* LiMg2 (P6_3/mmc, hexagonal), (0001) face, 7.6 Å film: DFT-PBE (remark: doubtful) mean density of states in a window of roughly ±0.2 eV centred on E_F 0.522 states/eV per atom